Simulation summary

At the PET-MAD-S 1.6+D3(BJ) (machine-learned potential) level, the (101) surface plane of Rb2TeCl6 [I4/m] (5.9-Å-thick slab) shows a surface energy of 0.2 J/m². According to r2SCAN+SOC, the (100) surface of Zr2PtSi2 [Immm] (5.7 Å film) (remark: doubtful: it includes the strain energy of another functional's geometry) has a surface energy of 2.3 J/m². At the hybrid DFT (HSE06) level, the (11-20) surface plane of Ti4AuAsN2 [P-6m2] (7.7-Å-thick slab) (remark: doubtful: it includes the strain energy of another functional's geometry) shows a surface energy of 1.8 J/m². According to DFT (r2SCAN), the (0001) surface plane of Ti2Pt3Zn2 [R-3m] (19.9-Å-thick slab) has a surface energy of 1.0 J/m². At the PET-OMat-S (machine-learned potential) level, the (110) surface of MgFeRhPt [F-43m] (4.3 Å film) shows a surface energy of 1.4 J/m². At the DFT-PBEsol level, the (111) surface plane of NiCd3 [Pm-3m] (7.1-Å-thick slab) shows a surface energy of 0.7 J/m². According to r2SCAN+SOC, the (0001) surface of MoIr3 [P63/mmc] (6.6 Å film) has a surface energy of 2.7 J/m². According to optB86b-vdW, the (001) surface of Sc3BiTe2 [Immm] (18.6 Å film) (remark: doubtful: it includes the strain energy of another functional's geometry) has a surface energy of 0.9 J/m². At the hybrid DFT (HSE06) level, the (010) surface of Ca2PdAu [P21/m] (8.9 Å film) (remark: doubtful: it includes the strain energy of another functional's geometry) shows a surface energy of 0.8 J/m². At the PET-MAD-S 1.6 (machine-learned potential) level, the (110) surface plane of rocksalt InAs [Fm-3m] (12.0-Å-thick slab) shows a surface energy of 0.6 J/m². As measured, InAs (F-43m) has a surface energy of 0.43 J/m² (single crystal, (110) face, indentation). According to hybrid DFT (HSE06), the (101) surface plane of MoSi2-type Ti2Pd [I4/mmm] (5.9-Å-thick slab) (remark: doubtful: it includes the strain energy of another functional's geometry) has a surface energy of 2.2 J/m². According to HSE03, the (010) surface plane of PdNiSn4 [P2_1/c] (10.4-Å-thick slab) (remark: doubtful: it includes the strain energy of another functional's geometry) has a surface energy of 0.7 J/m².